Computed values

compound  system  theory  remark  E_ads of the unreacted molecule (negative = bound) [eV]  ΔE_rxn from the separated reactants to the separated products [eV]  energy change from separated reactants to products still adsorbed on the surface [eV]  desorption energy of the gas-phase product [eV]
hydroxylated α-cristobalite SiO2(101) with 4.9 single silanols per nm²  reaction O-SbCl2* + Sb(SiMe3)3 → O-SbCl(Sb(SiMe3)2)* + SiMe3Cl (ligand swap with a co-reactant; following O-H* + SbCl3 → O-SbCl2* + HCl; the grafted Sb is bonded to one O of the surface), 1.63 nm² simulation cell  RPBE//r2SCAN+rVV10  not checked against measurements  0.48  -0.42  -0.04  -0.38